r2SCAN+rVV10 predicts that the etch step *Hf + *OH + HBr(g) → *Hf-Br + H2O(g) (HBr turning OH into H2O; once the site has reacted with 1 HBr) on uncovered monoclinic HfO<sub>2</sub> (-111) (1.31 nm² cell) (remark: other bonds change too) has an equilibrium length of the newly formed Hf-Br bond in the optimized product structure of 2.70 Å.